First-principles data

substitutional Ti at the Mo site 3.1 Å below the Si-terminated (112) surface of tetragonal MoSi₂
functional: rev-vdW-DF2
remark: this method missed its lab check on pure metals
energy to replace one molybdenum atom with titanium using the elemental solids as reservoirs: 0.27 eV
impurity segregation energy, E(this site) − E(same site type 5.0 Å deep): -0.08 eV

Nb_Ni defect 3.8 Å beneath the Si-terminated (111) surface of NiSi₂
functional: BEEF-vdW on rescaled rev-vdW-DF2 geometries
remark: the same calculation in rev-vdW-DF2 missed its lab check on pure metals; a whole plane shifted sideways, so it may depend on the slab's size
energy to replace one nickel atom with niobium, using solid niobium and ferromagnetic solid nickel as reservoirs: 2.26 eV

O in place of one Ti atom in the top plane of the Si/Ti-terminated C54-TiSi2(131) surface, O relaxes to an off-site position, axes chosen so that a < b < c
functional: r²SCAN+rVV10 on rescaled rev-vdW-DF2 geometries
remark: the same calculation in rev-vdW-DF2 missed its lab check on pure metals; metastable, as the impurity lies lower away from the site
O_Ti defect formation energy with chemical potentials from gas-phase H₂O minus H₂ for O and the elemental solid for Ti: 0.60 eV
impurity segregation energy, E(this site) − E(same site type 4.6 Å deep): -2.93 eV

Ni/Si-terminated NiSi(111) with one Ni atom 0.3 Å below the surface replaced by Pd, unit cell with b < a < c
functional: rev-vdW-DF2
remark: this method missed its lab check on pure metals
energy to replace one nickel atom with palladium, using solid palladium and ferromagnetic solid nickel as reservoirs: -0.22 eV
impurity segregation energy, E(this site) − E(same site type 4.0 Å deep): -0.45 eV

Al on Cu's site in amorphous Cu50Ta50, mean over sites
functional: RPBE on r²SCAN geometries
remark: not checked against measurements; a learned potential made the glass; only 2 sites gave a value
energy of substitution with Al and Cu chemical potentials taken from the bulk elements: -0.59 eV

Al/Ir-terminated IrAl(110) with one Al atom 2.2 Å below the surface replaced by Cu
functional: RPBE on rescaled rev-vdW-DF2 geometries
remark: the same calculation in rev-vdW-DF2 missed its lab check on pure metals
energy to replace one aluminum atom with copper using the elemental solids as reservoirs: 2.25 eV
impurity segregation energy, E(this site) − E(same site type 4.4 Å deep): 0.24 eV

Ru_Ta defect 4.2 Å beneath the Si-terminated (101̄2) surface of TaSi₂
functional: BEEF-vdW on rescaled rev-vdW-DF2 geometries
remark: the same calculation in rev-vdW-DF2 missed its lab check on pure metals
energy to replace one tantalum atom with ruthenium using the elemental solids as reservoirs: 0.65 eV

Sn in place of one Si atom in the top plane of the Ru/Si-terminated CsCl-type RuSi(110) surface
functional: r²SCAN+rVV10 on rescaled rev-vdW-DF2 geometries
remark: the same calculation in rev-vdW-DF2 missed its lab check on pure metals
Sn-for-Si substitution energy vs. α-Sn(s) and Si(s): -0.29 eV
impurity segregation energy, E(this site) − E(same site type 4.2 Å deep): -2.60 eV

one germanium atom incorporated on the ruthenium sublattice of RuAl at 4.2 Å below the Al/Ru-terminated (110) face
functional: RPBE on rescaled rev-vdW-DF2 geometries
remark: the same calculation in rev-vdW-DF2 missed its lab check on pure metals
energy to replace one ruthenium atom with germanium using the elemental solids as reservoirs: 1.04 eV

Mo-substituted Cu(111) (one host atom replaced in the top layer)
functional: r²SCAN+rVV10 on rescaled rev-vdW-DF2 geometries
remark: the same calculation in rev-vdW-DF2 missed its lab check on pure metals; magnetic, but relaxed without spin
energy to replace one copper atom with molybdenum using the elemental solids as reservoirs: 2.37 eV
impurity segregation energy, E(this site) − E(same site type 4.1 Å deep): 0.35 eV

As_Mo defect 4.6 Å below the Mo(100) surface
functional: rev-vdW-DF2
remark: this method missed its lab check on pure metals
As-on-Mo defect formation energy E_f (chemical potentials: gas-phase AsH₃ − 3/2 H₂ for As, elemental solid for Mo): -0.08 eV

B-substituted Rh(110) (one host atom replaced in the top layer), structural relaxation displaces boron from the site
functional: rev-vdW-DF2
remark: this method missed its lab check on pure metals
B-on-Rh defect formation energy E_f (chemical potentials: gas-phase BH₃ − 3/2 H₂ for B, elemental solid for Rh): -1.44 eV
impurity segregation energy, E(this site) − E(same site type 5.2 Å deep): -1.37 eV

N_Ta defect 2.2 Å below the Ta(110) surface, structural relaxation displaces nitrogen from the site
functional: BEEF-vdW on rescaled rev-vdW-DF2 geometries
remark: the same calculation in rev-vdW-DF2 missed its lab check on pure metals; metastable, as a structure with a displaced host atom lies over 1 eV lower
N-on-Ta defect formation energy E_f (chemical potentials: gas-phase NH₃ − 3/2 H₂ for N, elemental solid for Ta): 1.07 eV
impurity segregation energy, E(this site) − E(same site type 4.6 Å deep): 0.05 eV

substitutional Ti on the Ni site 4.4 Å below the Ni-terminated δ-Ni₂Si(100) surface, unit cell with b < a < c
functional: RPBE on rescaled rev-vdW-DF2 geometries
remark: the same calculation in rev-vdW-DF2 missed its lab check on pure metals; the clean slab may be magnetic
energy to replace one nickel atom with titanium, using solid titanium and ferromagnetic solid nickel as reservoirs: 0.11 eV

Al/Ni-terminated NiAl(110) with one Al atom 2.1 Å below the surface replaced by Pd
functional: BEEF-vdW on rescaled rev-vdW-DF2 geometries
remark: the same calculation in rev-vdW-DF2 missed its lab check on pure metals
energy to replace one aluminum atom with palladium using the elemental solids as reservoirs: 1.05 eV
impurity segregation energy, E(this site) − E(same site type 4.2 Å deep): 0.18 eV

Rh_Nb in a-NbN, mean across local environments, one per site
functional: r²SCAN
remark: not checked against measurements; a learned potential made the glass
energy of substitution with Rh and Nb chemical potentials taken from the bulk elements: 2.01 eV

single B-for-Al substitution in the surface plane of CoAl(110) with mixed Al/Co termination
functional: RPBE on rescaled rev-vdW-DF2 geometries
remark: the same calculation in rev-vdW-DF2 missed its lab check on pure metals
B-on-Al defect formation energy E_f (chemical potentials: gas-phase BH₃ − 3/2 H₂ for B, elemental solid for Al): 0.85 eV
impurity segregation energy, E(this site) − E(same site type 4.1 Å deep): -0.24 eV

Ru in place of one W atom 1.2 Å below the Si-terminated tetragonal WSi2(112) surface
functional: RPBE on rescaled rev-vdW-DF2 geometries
remark: the same calculation in rev-vdW-DF2 missed its lab check on pure metals
energy to replace one tungsten atom with ruthenium using the elemental solids as reservoirs: -0.76 eV
impurity segregation energy, E(this site) − E(same site type 5.1 Å deep): -0.38 eV

W in place of one Si atom in the top plane of the Si-terminated PtSi(011) surface, axes b < a < c, W relaxes off the site
functional: rev-vdW-DF2
remark: this method missed its lab check on pure metals
energy to replace one silicon atom with tungsten using the elemental solids as reservoirs: 3.37 eV
impurity segregation energy, E(this site) − E(same site type 5.1 Å deep): -0.20 eV

Co/Si-terminated CoSi(100) with one Co atom 0.1 Å below the surface replaced by Ti
functional: RPBE on rescaled rev-vdW-DF2 geometries
remark: the same calculation in rev-vdW-DF2 missed its lab check on pure metals; the clean slab may be magnetic
energy to replace one cobalt atom with titanium, using solid titanium and ferromagnetic solid cobalt as reservoirs: 0.38 eV

W in place of one Pd atom 2.3 Å below the Pd(111) surface
functional: RPBE on rescaled rev-vdW-DF2 geometries
remark: the same calculation in rev-vdW-DF2 missed its lab check on pure metals
energy to replace one palladium atom with tungsten using the elemental solids as reservoirs: -1.49 eV
impurity segregation energy, E(this site) − E(same site type 4.5 Å deep): -0.20 eV

Rh in place of one Sc atom 4.9 Å below the Al/Sc-terminated Al3Sc(111) surface
functional: BEEF-vdW on rescaled rev-vdW-DF2 geometries
remark: the same calculation in rev-vdW-DF2 missed its lab check on pure metals
energy to replace one scandium atom with rhodium using the elemental solids as reservoirs: 0.90 eV

Sb in place of one N atom 4.3 Å below the TiN(100) surface
functional: RPBE on rescaled rev-vdW-DF2 geometries
remark: the same calculation in rev-vdW-DF2 missed its lab check on pure metals; run without spin, though it may be magnetic
substitution energy (Sb taken from gaseous SbH3 minus 3/2 H2, N returned to gaseous NH3 minus 3/2 H2): 8.59 eV

Cu_Zr defect 4.3 Å beneath the Si-terminated (021) surface of ZrSi₂, axes c < a < b, Cu relaxes off the site
functional: rev-vdW-DF2
remark: this method missed its lab check on pure metals
energy to replace one zirconium atom with copper using the elemental solids as reservoirs: 4.13 eV
impurity segregation energy, E(this site) − E(same site type 4.6 Å deep): 0.25 eV